Relaxed structures from a DFT study of these cases:
- MoCl5 adsorbed on a full inhibitor layer of 1-octanethiol (bound by OctSH → C8H17S* + ½ H2; 5.6 per nm²) on bare TiN(100)
- the reaction MoCl5 → MoCl4* + Cl* at a full inhibitor layer of 1-octanethiol (bound by OctSH → C8H17S* + ½ H2; 5.6 per nm²) on bare TiN(100)
- the reaction [C8H17S]* + MoCl5 → Cl* + [C8H17S]MoCl4 at a full inhibitor layer of 1-octanethiol (bound by OctSH → C8H17S* + ½ H2; 5.6 per nm²) on bare TiN(100)
- MoCl5 adsorbed on a full inhibitor layer of 1-octanethiol (bound by OctSH → C8H17S* + ½ H2; 5.6 per nm²), less one molecule per cell, on bare TiN(100)
- the reaction [C8H17S]* + MoCl5 → Cl* + [C8H17S]MoCl4 at a full inhibitor layer of 1-octanethiol (bound by OctSH → C8H17S* + ½ H2; 5.6 per nm²), less one molecule per cell, on bare TiN(100)
- the reaction MoCl5 → MoCl4* + Cl* at a full inhibitor layer of 1-octanethiol (bound by OctSH → C8H17S* + ½ H2; 5.6 per nm²), less one molecule per cell, on bare TiN(100)

They can include metastable forms and reference structures, such as a clean host or a free molecule. Learned potentials proposed many of the starting structures, and made any amorphous part.

A slab (C80H170N80S10Ti80), relaxed in r2SCAN+rVV10 with the first 80 atoms held:
420
Lattice="13.3585 0 0 0 13.3585 0 0 0 32.5" pbc="T T F"
N 0 0 6
N 6.679 0 6
Ti 4.676 0.668 6
Ti 11.355 0.668 6
N 2.672 1.336 6
N 9.351 1.336 6
Ti 0.668 2.004 6
Ti 7.347 2.004 6
N 5.343 2.672 6
N 12.023 2.672 6
Ti 3.34 3.34 6
Ti 10.019 3.34 6
N 1.336 4.008 6
N 8.015 4.008 6
Ti 6.011 4.676 6
Ti 12.691 4.676 6
N 4.008 5.343 6
N 10.687 5.343 6
Ti 2.004 6.011 6
Ti 8.683 6.011 6
N 0 6.679 6
N 6.679 6.679 6
Ti 4.676 7.347 6
Ti 11.355 7.347 6
N 2.672 8.015 6
N 9.351 8.015 6
Ti 0.668 8.683 6
Ti 7.347 8.683 6
N 5.343 9.351 6
N 12.023 9.351 6
Ti 3.34 10.019 6
Ti 10.019 10.019 6
N 1.336 10.687 6
N 8.015 10.687 6
Ti 6.011 11.355 6
Ti 12.691 11.355 6
N 4.008 12.023 6
N 10.687 12.023 6
Ti 2.004 12.691 6
Ti 8.683 12.691 6
Ti 0 0 8.112
Ti 6.679 0 8.112
N 4.676 0.668 8.112
N 11.355 0.668 8.112
Ti 2.672 1.336 8.112
Ti 9.351 1.336 8.112
N 0.668 2.004 8.112
N 7.347 2.004 8.112
Ti 5.343 2.672 8.112
Ti 12.023 2.672 8.112
N 3.34 3.34 8.112
N 10.019 3.34 8.112
Ti 1.336 4.008 8.112
Ti 8.015 4.008 8.112
N 6.011 4.676 8.112
N 12.691 4.676 8.112
Ti 4.008 5.343 8.112
Ti 10.687 5.343 8.112
N 2.004 6.011 8.112
N 8.683 6.011 8.112
Ti 0 6.679 8.112
Ti 6.679 6.679 8.112
N 4.676 7.347 8.112
N 11.355 7.347 8.112
Ti 2.672 8.015 8.112
Ti 9.351 8.015 8.112
N 0.668 8.683 8.112
N 7.347 8.683 8.112
Ti 5.343 9.351 8.112
Ti 12.023 9.351 8.112
N 3.34 10.019 8.112
N 10.019 10.019 8.112
Ti 1.336 10.687 8.112
Ti 8.015 10.687 8.112
N 6.011 11.355 8.112
N 12.691 11.355 8.112
Ti 4.008 12.023 8.112
Ti 10.687 12.023 8.112
N 2.004 12.691 8.112
N 8.683 12.691 8.112
Ti 4.662 0.661 10.236
Ti 11.367 0.674 10.224
Ti 0.654 1.997 10.236
Ti 7.359 2.01 10.224
Ti 3.352 3.346 10.224
Ti 10.005 3.333 10.236
Ti 5.998 4.669 10.236
Ti 12.703 4.681 10.224
Ti 1.99 6.005 10.236
Ti 8.695 6.017 10.224
Ti 11.341 7.341 10.236
Ti 4.688 7.353 10.224
Ti 0.68 8.689 10.224
Ti 7.333 8.677 10.236
Ti 3.326 10.012 10.236
Ti 10.031 10.025 10.224
Ti 12.677 11.348 10.236
Ti 6.024 11.361 10.224
Ti 2.016 12.697 10.224
Ti 8.669 12.684 10.236
N 6.673 0.009 10.268
N 2.665 1.345 10.268
N 9.355 1.326 10.266
N 5.347 2.662 10.266
N 12.016 2.681 10.268
N 1.34 3.998 10.266
N 8.009 4.016 10.268
N 10.691 5.334 10.266
N 4.001 5.352 10.268
N 6.683 6.67 10.266
N 13.352 6.688 10.268
N 2.676 8.005 10.266
N 9.345 8.024 10.268
N 12.026 9.341 10.266
N 5.337 9.36 10.268
N 1.329 10.696 10.268
N 8.019 10.677 10.266
N 4.011 12.013 10.266
N 10.681 12.032 10.268
N 0.004 13.349 10.266
N 4.609 0.633 12.293
N 11.415 0.697 12.257
N 0.602 1.969 12.293
N 7.407 2.033 12.257
N 9.953 3.305 12.293
N 3.399 3.369 12.257
N 5.945 4.641 12.293
N 12.75 4.705 12.257
N 1.938 5.976 12.293
N 8.743 6.04 12.257
N 11.289 7.312 12.293
N 4.735 7.376 12.257
N 7.281 8.648 12.293
N 0.728 8.712 12.257
N 3.274 9.984 12.293
N 10.079 10.048 12.257
N 12.625 11.32 12.293
N 6.071 11.384 12.257
N 2.064 12.72 12.257
N 8.617 12.656 12.293
Ti 6.67 0.025 12.37
Ti 9.365 1.316 12.373
Ti 2.663 1.361 12.37
Ti 5.357 2.651 12.373
Ti 12.014 2.697 12.37
Ti 1.35 3.987 12.373
Ti 8.006 4.033 12.37
Ti 10.701 5.323 12.373
Ti 3.999 5.369 12.37
Ti 6.693 6.659 12.373
Ti 13.35 6.705 12.37
Ti 2.686 7.995 12.373
Ti 9.342 8.04 12.37
Ti 12.037 9.331 12.373
Ti 5.335 9.376 12.37
Ti 1.327 10.712 12.37
Ti 8.029 10.667 12.373
Ti 4.021 12.002 12.373
Ti 10.678 12.048 12.37
Ti 0.014 13.338 12.373
S 10.236 0.153 14.512
S 6.229 1.488 14.512
S 2.221 2.825 14.512
S 11.572 4.161 14.512
S 7.565 5.496 14.512
S 3.557 6.832 14.512
S 12.908 8.169 14.512
S 8.9 9.504 14.512
S 4.893 10.839 14.512
S 0.886 12.176 14.512
H 4.275 0.222 15.162
H 0.268 1.56 15.164
H 9.619 2.895 15.163
H 5.611 4.23 15.162
H 1.603 5.567 15.163
H 10.955 6.903 15.164
H 6.947 8.237 15.162
H 2.939 9.574 15.163
H 12.291 10.911 15.164
H 8.283 12.246 15.163
C 4.961 0.902 15.679
C 0.954 2.24 15.68
C 10.305 3.575 15.68
C 6.297 4.91 15.679
C 2.29 6.247 15.68
C 11.641 7.584 15.68
C 7.633 8.918 15.679
C 3.626 10.254 15.679
C 12.977 11.591 15.68
C 8.969 12.926 15.679
H 8.39 0.442 15.983
H 4.382 1.777 15.983
H 0.376 3.115 15.983
H 9.726 4.451 15.983
H 5.718 5.785 15.983
H 1.711 7.122 15.983
H 11.062 8.459 15.984
H 7.054 9.793 15.983
H 3.047 11.129 15.983
H 12.398 12.467 15.983
H 2.118 0.659 16.546
H 11.47 1.995 16.546
H 7.461 3.329 16.544
H 3.453 4.666 16.546
H 12.805 6.003 16.546
H 8.797 7.337 16.544
H 4.789 8.673 16.545
H 0.782 10.011 16.547
H 10.134 11.345 16.545
H 6.125 12.68 16.544
C 5.604 0.224 16.879
C 1.597 1.562 16.88
C 10.948 2.897 16.88
C 6.939 4.231 16.879
C 2.933 5.569 16.88
C 12.284 6.906 16.88
C 8.275 8.239 16.879
C 4.268 9.576 16.879
C 0.261 10.914 16.88
C 9.611 12.247 16.879
H 6.366 0.892 17.298
H 2.36 2.231 17.299
H 11.709 3.566 17.299
H 7.701 4.9 17.298
H 3.695 6.238 17.298
H 13.046 7.575 17.299
H 9.037 8.908 17.299
H 5.031 10.244 17.298
H 1.024 11.583 17.299
H 10.373 12.916 17.299
H 13.201 0.517 17.575
H 9.193 1.85 17.572
H 5.184 3.184 17.571
H 1.177 4.524 17.574
H 10.529 5.858 17.574
H 6.521 7.191 17.571
H 2.513 8.53 17.573
H 11.865 9.868 17.575
H 7.857 11.199 17.571
H 3.848 12.536 17.572
C 0.594 1.21 17.973
C 9.944 2.544 17.971
C 5.936 3.877 17.97
C 1.93 5.217 17.972
C 11.281 6.552 17.972
C 7.272 7.885 17.97
C 3.265 9.223 17.971
C 12.617 10.561 17.972
C 8.608 11.893 17.971
C 4.601 13.229 17.971
H 4.053 0.774 18.264
H 0.046 2.114 18.265
H 9.395 3.446 18.264
H 5.388 4.78 18.263
H 1.382 6.12 18.265
H 10.732 7.455 18.265
H 6.723 8.787 18.263
H 2.717 10.127 18.264
H 12.069 11.465 18.265
H 8.059 12.796 18.264
H 11.141 1.023 18.916
H 7.132 2.355 18.915
H 3.125 3.695 18.917
H 12.477 5.032 18.917
H 8.468 6.363 18.914
H 4.46 7.701 18.916
H 0.455 9.04 18.917
H 9.805 10.372 18.915
H 5.796 11.707 18.915
H 1.79 13.047 18.918
C 1.252 0.6 19.203
C 10.602 1.933 19.202
C 6.593 3.267 19.201
C 2.587 4.607 19.203
C 11.938 5.942 19.203
C 7.929 7.274 19.201
C 3.923 8.613 19.202
C 13.275 9.952 19.203
C 9.265 11.283 19.201
C 5.258 12.619 19.201
H 2.017 1.294 19.579
H 11.365 2.627 19.579
H 7.358 3.96 19.578
H 3.353 5.3 19.579
H 12.702 6.636 19.58
H 8.693 7.967 19.578
H 4.688 9.306 19.578
H 0.68 10.645 19.58
H 10.029 11.976 19.579
H 6.023 13.312 19.577
H 8.858 0.917 19.949
H 4.849 2.252 19.95
H 6.185 6.258 19.948
H 7.521 10.266 19.948
H 0.843 3.594 19.953
H 10.194 4.926 19.951
H 2.178 7.6 19.952
H 11.531 8.936 19.952
H 3.513 11.605 19.951
H 12.866 12.945 19.953
C 0.273 0.282 20.324
C 9.622 1.613 20.322
C 5.614 2.948 20.321
C 1.608 4.29 20.324
C 10.958 5.623 20.323
C 6.949 6.954 20.321
C 2.944 8.296 20.323
C 12.295 9.633 20.324
C 8.285 10.962 20.321
C 4.279 12.301 20.322
H 13.093 1.196 20.604
H 9.083 2.526 20.602
H 5.076 3.861 20.601
H 1.071 5.204 20.603
H 10.419 6.536 20.602
H 6.411 7.868 20.601
H 2.407 9.21 20.603
H 11.757 10.546 20.603
H 7.747 11.875 20.601
H 3.741 13.215 20.602
H 10.808 0.096 21.284
H 6.798 1.429 21.283
H 2.792 2.772 21.287
H 12.144 4.106 21.286
H 8.134 5.436 21.283
H 4.128 6.777 21.285
H 0.122 8.116 21.286
H 9.471 9.445 21.283
H 5.462 10.782 21.285
H 1.458 12.124 21.287
C 10.282 1.018 21.558
C 6.274 2.353 21.557
C 2.269 3.695 21.56
C 11.618 5.029 21.559
C 7.609 6.359 21.557
C 3.604 7.701 21.559
C 12.956 9.038 21.56
C 8.946 10.367 21.557
C 4.939 11.706 21.558
C 0.933 13.047 21.561
H 1.708 0.377 21.922
H 11.056 1.708 21.921
H 7.05 3.041 21.919
H 3.045 4.384 21.921
H 12.393 5.718 21.922
H 8.384 7.048 21.919
H 4.38 8.389 21.92
H 0.372 9.728 21.922
H 9.72 11.057 21.92
H 5.715 12.394 21.919
H 8.52 0.051 22.309
H 4.511 1.39 22.311
H 0.505 2.733 22.315
H 9.856 4.062 22.311
H 5.846 5.395 22.309
H 1.841 6.739 22.314
H 11.193 8.072 22.312
H 7.183 9.402 22.309
H 3.175 10.745 22.313
H 12.529 12.083 22.314
C 9.3 0.726 22.684
C 5.292 2.063 22.684
C 1.287 3.406 22.688
C 10.636 4.736 22.686
C 6.628 6.068 22.683
C 2.623 7.412 22.687
C 11.974 8.747 22.686
C 7.963 10.076 22.683
C 3.958 11.418 22.686
C 13.31 12.757 22.688
H 12.798 0.326 22.964
H 8.786 1.653 22.96
H 4.781 2.991 22.961
H 0.776 4.335 22.964
H 10.123 5.663 22.962
H 6.115 6.996 22.96
H 2.112 8.341 22.963
H 11.46 9.674 22.963
H 7.451 11.003 22.96
H 3.447 12.347 22.962
H 6.435 0.508 23.682
H 2.43 1.852 23.686
H 11.781 3.184 23.684
H 7.771 4.514 23.681
H 3.765 5.857 23.685
H 13.118 7.194 23.684
H 9.107 8.522 23.681
H 5.099 9.862 23.684
H 1.095 11.203 23.686
H 10.445 12.531 23.681
C 9.946 0.116 23.92
C 5.938 1.452 23.92
C 1.933 2.797 23.924
C 11.282 4.127 23.922
C 7.273 5.458 23.919
C 3.269 6.802 23.923
C 12.62 8.137 23.922
C 8.609 9.465 23.919
C 4.604 10.807 23.922
C 0.598 12.147 23.924
H 10.698 0.787 24.343
H 6.692 2.122 24.342
H 2.688 3.466 24.345
H 12.035 4.798 24.344
H 8.027 6.128 24.342
H 4.024 7.472 24.344
H 0.015 8.808 24.345
H 9.362 10.136 24.342
H 5.359 11.476 24.343
H 1.352 12.817 24.345
H 5.198 1.253 24.698
H 1.193 2.598 24.702
H 10.541 3.926 24.699
H 6.533 5.258 24.697
H 2.529 6.604 24.701
H 11.879 7.937 24.7
H 7.868 9.265 24.696
H 3.863 10.61 24.7
H 13.216 11.948 24.702
H 9.205 13.273 24.697

A slab (C80Cl5H170MoN80S10Ti80, net moment 2.1 μB), relaxed in r2SCAN+rVV10 with the first 80 atoms held:
426
Lattice="13.3585 0 0 0 13.3585 0 0 0 37.5" pbc="T T F"
N 0 0 6
N 6.679 0 6
Ti 4.676 0.668 6
Ti 11.355 0.668 6
N 2.672 1.336 6
N 9.351 1.336 6
Ti 0.668 2.004 6
Ti 7.347 2.004 6
N 5.343 2.672 6
N 12.023 2.672 6
Ti 3.34 3.34 6
Ti 10.019 3.34 6
N 1.336 4.008 6
N 8.015 4.008 6
Ti 6.011 4.676 6
Ti 12.691 4.676 6
N 4.008 5.343 6
N 10.687 5.343 6
Ti 2.004 6.011 6
Ti 8.683 6.011 6
N 0 6.679 6
N 6.679 6.679 6
Ti 4.676 7.347 6
Ti 11.355 7.347 6
N 2.672 8.015 6
N 9.351 8.015 6
Ti 0.668 8.683 6
Ti 7.347 8.683 6
N 5.343 9.351 6
N 12.023 9.351 6
Ti 3.34 10.019 6
Ti 10.019 10.019 6
N 1.336 10.687 6
N 8.015 10.687 6
Ti 6.011 11.355 6
Ti 12.691 11.355 6
N 4.008 12.023 6
N 10.687 12.023 6
Ti 2.004 12.691 6
Ti 8.683 12.691 6
Ti 0 0 8.112
Ti 6.679 0 8.112
N 4.676 0.668 8.112
N 11.355 0.668 8.112
Ti 2.672 1.336 8.112
Ti 9.351 1.336 8.112
N 0.668 2.004 8.112
N 7.347 2.004 8.112
Ti 5.343 2.672 8.112
Ti 12.023 2.672 8.112
N 3.34 3.34 8.112
N 10.019 3.34 8.112
Ti 1.336 4.008 8.112
Ti 8.015 4.008 8.112
N 6.011 4.676 8.112
N 12.691 4.676 8.112
Ti 4.008 5.343 8.112
Ti 10.687 5.343 8.112
N 2.004 6.011 8.112
N 8.683 6.011 8.112
Ti 0 6.679 8.112
Ti 6.679 6.679 8.112
N 4.676 7.347 8.112
N 11.355 7.347 8.112
Ti 2.672 8.015 8.112
Ti 9.351 8.015 8.112
N 0.668 8.683 8.112
N 7.347 8.683 8.112
Ti 5.343 9.351 8.112
Ti 12.023 9.351 8.112
N 3.34 10.019 8.112
N 10.019 10.019 8.112
Ti 1.336 10.687 8.112
Ti 8.015 10.687 8.112
N 6.011 11.355 8.112
N 12.691 11.355 8.112
Ti 4.008 12.023 8.112
Ti 10.687 12.023 8.112
N 2.004 12.691 8.112
N 8.683 12.691 8.112
N 6.674 0.003 10.244
Ti 11.359 0.661 10.2
Ti 0.677 1.992 10.222
Ti 7.356 1.999 10.22
N 12.02 2.672 10.246
Ti 10 3.349 10.216
Ti 3.343 3.355 10.233
N 8.008 4.011 10.243
Ti 12.694 4.682 10.218
Ti 2.021 6.027 10.249
Ti 8.69 6.006 10.239
Ti 4.666 7.344 10.242
Ti 11.346 7.358 10.226
Ti 0.653 8.676 10.222
Ti 7.324 8.69 10.248
N 12.017 9.353 10.246
Ti 3.327 9.996 10.247
Ti 10.024 10.019 10.22
Ti 12.679 11.347 10.219
Ti 6.012 11.364 10.229
Ti 2.015 12.698 10.225
Ti 8.668 12.69 10.209
N 0.002 13.35 10.246
Ti 4.671 0.675 10.251
N 2.675 1.343 10.282
N 9.355 1.337 10.264
N 5.347 2.674 10.259
N 1.338 4.01 10.261
Ti 6.014 4.68 10.265
N 4.014 5.347 10.26
N 10.687 5.348 10.263
N 6.679 6.684 10.27
N 13.355 6.677 10.265
N 2.662 8.009 10.251
N 9.339 8.02 10.254
N 5.332 9.357 10.277
N 1.329 10.689 10.265
N 8.013 10.684 10.263
N 4.006 12.018 10.27
N 10.679 12.024 10.262
N 11.396 0.663 12.221
N 0.604 1.964 12.249
Ti 12.017 2.66 12.247
N 8.696 12.695 12.239
N 7.375 1.996 12.27
N 10.031 3.342 12.271
N 3.368 3.353 12.257
Ti 8.034 4.01 12.334
N 6.031 4.674 12.342
N 12.716 4.652 12.282
N 8.707 6.025 12.348
Ti 13.314 6.674 12.298
N 4.678 7.366 12.319
N 11.331 7.377 12.275
Ti 9.346 8.026 12.265
N 0.64 8.684 12.272
N 7.324 8.695 12.342
Ti 5.303 9.37 12.336
N 3.27 9.98 12.269
N 10.044 10.014 12.283
Ti 1.311 10.69 12.295
N 6.041 11.35 12.27
N 12.653 11.356 12.273
Ti 10.669 12.04 12.296
N 2.041 12.694 12.277
N 4.657 0.662 12.363
Ti 2.616 1.373 12.367
Ti 5.343 2.65 12.373
Ti 1.34 4.017 12.413
Ti 4.046 5.357 12.379
N 1.982 6.007 12.368
Ti 6.694 6.699 12.386
Ti 4.009 12.041 12.443
Ti 0.003 13.342 12.439
Ti 6.719 13.354 12.387
Ti 9.367 1.33 12.473
Ti 10.691 5.352 12.466
Ti 2.627 8.007 12.535
Ti 12.014 9.364 12.521
Ti 8.013 10.671 12.481
S 10.423 0.93 14.627
S 1.946 3.13 14.557
S 4.618 11.17 14.635
Cl 6.951 13.334 14.601
Cl 8.31 3.792 14.713
S 11.615 5.354 14.678
S 8.845 10.417 14.729
S 0.805 12.846 14.655
Cl 4.256 5.435 14.775
S 2.626 8.229 14.827
S 12.689 9.221 14.771
S 5.503 2.535 14.888
S 7.119 6.551 15.002
H 4.076 0.716 15.269
H 13.184 2.308 15.425
H 1.872 6.001 15.435
H 2.49 10.676 15.705
C 0.611 2.98 15.788
H 0.698 7.266 15.846
H 12.085 12.33 15.752
H 0.165 3.973 15.878
H 9.583 5.603 15.948
C 1.755 6.998 15.865
H 8.49 1.394 15.999
C 4.457 1.481 15.953
Mo 6.245 4.456 16.013
H 10.655 9.032 16.045
C 3.411 11.174 16.006
C 12.995 12.857 16.048
C 9.415 0.841 16.141
C 10.621 5.884 16.118
H 6.543 8.594 16.127
H 6.82 10.401 16.055
H 12.707 0.537 16.218
H 10.663 6.973 16.191
C 11.643 9.448 16.245
C 7.819 10.822 16.179
H 7.674 11.899 16.196
H 3.176 12.224 16.198
H 9.163 13.14 16.217
H 3.628 2.111 16.259
H 5.271 7.383 16.331
C 6.351 7.543 16.337
H 11.5 10.519 16.404
H 5.558 13.241 16.892
H 1.546 1.485 17.014
H 4.285 9.484 16.992
C 1.22 2.526 17.106
H 0.463 11.2 17.131
C 5.171 0.871 17.156
H 11.21 4.127 17.178
H 3.384 6.764 17.238
C 4.02 10.52 17.234
H 2.127 3.115 17.286
C 2.336 7.075 17.267
H 12.41 7.722 17.261
C 0.254 12.26 17.3
C 10.077 1.284 17.434
H 6.032 1.481 17.44
C 11.176 5.206 17.364
H 11.121 0.975 17.468
H 10.052 2.373 17.51
H 12.216 5.517 17.519
C 12.292 8.792 17.455
H 8.669 9.309 17.455
C 8.482 10.386 17.466
H 9.466 10.863 17.546
H 4.952 11.035 17.49
H 1.221 12.735 17.492
H 7.144 5.967 17.585
C 7.034 7.062 17.618
H 8.074 7.406 17.614
H 2.326 8.118 17.6
H 13.306 9.184 17.601
Cl 7.593 3.482 17.686
Cl 4.611 4.427 17.701
H 1.475 5.209 17.903
H 3.338 0.196 18.078
H 12.742 2.122 18.182
H 2.146 10.035 18.185
C 0.315 2.68 18.321
C 1.592 6.227 18.288
H 11.727 12.007 18.318
H 8.236 0.682 18.361
C 4.23 0.774 18.351
H 0.016 3.727 18.429
H 9.328 5.139 18.446
H 0.582 6.629 18.423
C 3.088 10.535 18.441
C 12.715 12.441 18.52
C 9.309 0.64 18.589
H 3.876 1.779 18.603
C 10.354 5.466 18.623
H 10.461 8.584 18.555
H 6.651 10.289 18.581
H 9.569 12.932 18.621
H 12.541 0.149 18.688
C 11.467 8.983 18.721
C 7.64 10.748 18.682
H 2.818 11.565 18.69
H 7.468 11.83 18.706
H 10.304 6.541 18.827
H 11.331 10.05 18.923
H 5.386 6.895 18.984
C 6.385 7.345 18.964
H 6.259 8.418 19.128
H 5.254 12.508 19.34
H 1.39 1.193 19.443
H 4.044 8.858 19.374
C 4.879 0.152 19.58
C 1.021 2.216 19.59
H 11.045 3.677 19.588
H 3.106 5.437 19.593
C 2.304 6.179 19.641
H 0.165 10.786 19.638
H 1.916 2.835 19.749
H 12.239 7.248 19.722
C 3.71 9.863 19.655
C 10.911 4.735 19.84
H 7.517 5.716 19.762
H 2.796 7.141 19.83
C 13.29 11.845 19.794
H 5.758 0.75 19.856
C 12.076 8.308 19.94
H 8.593 9.246 19.873
H 4.616 10.411 19.941
C 9.519 1.247 19.968
H 9.094 2.257 19.985
C 8.284 10.29 19.98
H 0.889 12.332 20.018
H 11.916 5.116 20.066
C 7.27 6.74 20.054
H 8.225 7.276 20.059
H 13.071 8.728 20.137
H 9.21 10.855 20.145
H 10.59 1.358 20.176
H 0.7 5.05 20.517
H 3.04 12.849 20.475
H 12.584 1.691 20.635
H 1.899 9.174 20.589
H 7.866 0.103 20.718
H 6.745 4.05 20.707
C 3.922 0.079 20.761
C 0.144 2.258 20.831
C 1.38 5.858 20.809
H 11.402 11.508 20.765
H 9.066 4.386 20.897
H 4.859 5.714 20.9
C 2.788 9.76 20.861
H 3.547 1.084 20.979
H 4.454 3.175 20.993
H 13.175 3.284 21.023
H 0.746 6.726 21.019
H 10.23 7.982 20.981
H 6.476 9.818 21.032
C 12.361 11.991 20.992
C 8.871 0.394 21.053
C 10.045 4.838 21.093
H 2.419 10.755 21.136
C 11.21 8.43 21.185
C 7.382 10.413 21.198
H 9.433 12.817 21.162
H 12.128 13.051 21.15
H 9.848 5.891 21.325
H 7.047 11.45 21.307
H 11.01 9.486 21.398
C 6.678 6.732 21.459
C 6.22 4.229 21.651
C 5.637 5.637 21.668
H 6.236 7.71 21.677
H 5.615 2.156 21.845
C 5.165 3.15 21.824
H 3.868 8.141 21.778
H 4.812 11.802 21.845
H 1.148 0.67 21.873
H 2.668 4.518 21.878
C 4.524 12.844 22.025
C 0.817 1.696 22.074
H 10.887 3.116 22.061
C 2.12 5.448 22.073
C 3.463 9.121 22.065
H 13.201 10.351 22.099
H 7.486 6.591 22.19
H 12.025 6.716 22.191
H 5.452 0.017 22.27
H 8.096 1.948 22.306
H 1.729 2.268 22.289
C 10.681 4.164 22.303
H 2.884 6.197 22.309
H 8.451 8.941 22.342
C 12.936 11.402 22.271
C 8.753 1.075 22.406
H 6.971 4.15 22.445
C 11.814 7.768 22.413
H 4.329 9.727 22.359
H 11.661 4.619 22.494
C 8.056 9.953 22.482
H 0.52 11.909 22.512
H 5.132 5.795 22.628
H 12.787 8.226 22.634
H 9.73 1.464 22.714
H 8.928 10.592 22.677
H 4.6 3.283 22.753
H 12.332 1.187 23.04
H 0.374 4.617 22.997
H 1.686 8.329 22.967
H 2.642 12.409 22.955
H 7.356 12.96 23.098
H 11.05 10.999 23.211
C 3.578 12.917 23.215
C 13.264 1.707 23.294
C 1.215 5.259 23.281
C 2.539 8.952 23.263
H 3.311 0.606 23.39
H 8.879 3.76 23.404
H 9.962 7.382 23.419
C 8.213 0.153 23.494
H 12.972 2.737 23.516
H 6.307 9.276 23.524
H 2.12 9.927 23.54
C 11.996 11.492 23.466
C 9.848 4.236 23.577
H 0.777 6.222 23.564
C 10.926 7.852 23.646
C 7.137 9.972 23.695
H 11.745 12.541 23.657
H 8.971 12.756 23.733
H 9.632 5.284 23.811
H 6.685 10.965 23.79
H 10.698 8.9 23.864
H 2.36 3.675 24.213
H 3.687 7.371 24.197
H 0.817 0.042 24.342
H 4.371 11.251 24.352
C 0.523 1.076 24.533
H 6.996 1.605 24.542
C 1.937 4.649 24.474
C 3.238 8.331 24.464
H 12.86 9.821 24.537
C 4.147 12.311 24.489
H 10.69 2.509 24.59
H 11.781 6.145 24.667
C 12.582 10.861 24.721
C 7.797 0.891 24.758
H 1.418 1.618 24.847
C 10.526 3.574 24.771
H 2.761 5.285 24.805
H 4.041 8.976 24.828
H 5.075 12.81 24.78
C 11.546 7.192 24.868
H 8.27 8.6 24.937
H 11.504 4.019 24.971
C 7.85 9.608 24.989
H 0.125 11.387 25.042
H 12.48 7.685 25.15
H 8.632 1.453 25.182
H 8.675 10.298 25.187
H 1.266 4.504 25.324
H 2.548 8.158 25.292
H 3.445 12.399 25.322
H 13.181 1.075 25.371
H 7.435 0.203 25.525
H 11.874 10.875 25.552
H 9.926 3.672 25.677
H 10.878 7.227 25.731
H 7.173 9.644 25.845
